amorphous InGaZnO_x (In/Ga/Zn molar ratio 5/1/3), O atom (bonded to 3 In and 1 Zn; 3.83 Å from the defect) at interstitial H (charge +1; as a hydroxyl; nearest metals Zn at 2.4 Å, Zn at 2.5 Å, Zn at 2.5 Å, In at 2.6 Å and In at 2.7 Å) by DFT (r2SCAN) (remark: such values missed their lab check; a learned potential made the glass; the structure isn't a minimum in HSE06; includes a lasting rearrangement of the glass) -> electric quadrupole coupling constant C_Q of the O-17 nucleus 1.14 MHz, electric field gradient asymmetry parameter 0.55